Computed values

Compound & Symmetry & System & Method & Remark & Result \\
\hline
Co2PtAl4 & C2/m & - & GAM & - & density of electronic states g(E) within roughly 0.4 eV on either side of the Fermi level 0.458 states/eV per atom \\
Cu$_{3}$Ir$_{4}$O$_{12}$ & Im$\bar{3}$, no. 204 & - & HSE06 hybrid DFT & - & density of electronic states g(E) within roughly 0.4 eV on either side of the Fermi level 0.387 states/eV per atom \\
ZnCu$_{8}$La$_{3}$ & P3m1, no. 156 & - & r²SCAN+SOC & - & density of electronic states g(E) within roughly 0.4 eV on either side of the Fermi level 0.553 states/eV per atom \\
TaZr$_{3}$Se$_{7}$Te & Cm, no. 8 & - & rev-vdW-DF2 & - & density of electronic states g(E) within roughly 0.4 eV on either side of the Fermi level 0.342 states/eV per atom \\
Zn$_{2}$AuMg$_{5}$ & I4/mcm, no. 140 & - & DFT (PBEsol) & - & density of electronic states g(E) within roughly 0.4 eV on either side of the Fermi level 0.306 states/eV per atom; Hill-averaged shear modulus G$_{H}$ 29.78 GPa; modulus of elasticity (Hill average) 75.87 GPa; C$_{11}$ 101.3 GPa; C$_{12}$ 33.59 GPa; C$_{13}$ 43.22 GPa \\
MoWSi$_{2}$ & P4mm, no. 99 & neutral Mo on the W site, 32-atom cell & DFT (PBEsol) & - & density of electronic states g(E) within roughly 0.4 eV on either side of the Fermi level 0.328 states/eV per atom \\
AgPd$_{12}$Y$_{3}$ & P4/mmm, no. 123 & neutral vacancy on the Pd sublattice (site 1 of 5), 32-atom cell & HSEsol & - & density of electronic states g(E) within roughly 0.4 eV on either side of the Fermi level 0.408 states/eV per atom \\
Ti4C2GeSn & P-6m2 & In substituting for Sn, 1 in 4 & optB86b-vdW & - & density of electronic states g(E) within roughly 0.4 eV on either side of the Fermi level 0.439 states/eV per atom \\
Sn$_{4}$ZnPt$_{3}$La$_{2}$ & P$\bar{4}$m2, no. 115 & - & DFT (PBEsol) & - & density of electronic states g(E) within roughly 0.4 eV on either side of the Fermi level 0.404 states/eV per atom \\
Zr2MoRh & Fm-3m & neutral Zr-on-Rh antisite, 32-atom cell & DFT-LDA & doubtful & density of electronic states g(E) within roughly 0.4 eV on either side of the Fermi level 0.738 states/eV per atom \\
AgRhBa$_{2}$N & P4/mmm, no. 123 & - & HSE06 hybrid DFT & - & density of electronic states g(E) within roughly 0.4 eV on either side of the Fermi level 0.346 states/eV per atom; Hill-averaged shear modulus G$_{H}$ 28.96 GPa; modulus of elasticity (Hill average) 74.54 GPa; C$_{11}$ 91.31 GPa; C$_{12}$ 20.89 GPa; C$_{13}$ 26.57 GPa \\
Bi5S7 & C2/m & neutral S vacancy (site 3 of 4), 36-atom cell & DFT-LDA & - & density of electronic states g(E) within roughly 0.4 eV on either side of the Fermi level 0.223 states/eV per atom \\